Computed values

| crystal | system | theory | remark | binding energy of the Rh 3d5/2 photoemission line (zero at the Fermi level, calibrated using one measured line) [eV] | EB(Rh 3d5/2) − EB(substrate Rh 3d5/2) [eV] | initial-state component of the Rh 3d5/2 binding energy shift with respect to the substrate line [eV] | Rh 3d5/2 final-state shift vs. the substrate line [eV] |
|---|---|---|---|---|---|---|---|
| uncovered (111) face of rhodium | surface Rh atom (bonded to 9 Rh, and to 2 C of the adsorbate; 0.2 Å above the adsorbate-free surface's top heavy atom; one of 2 alike) beside reacted RuCp2 (split into C5H5Ru (on Rh) and C5H5 (on Rh)), θ = 1.01 nm⁻² | r2SCAN ΔSCF on r2SCAN+rVV10 geometries | its lab check passed, but had no case like this; other products may be lower | 307.22 | 0.00 | -0.25 | 0.25 |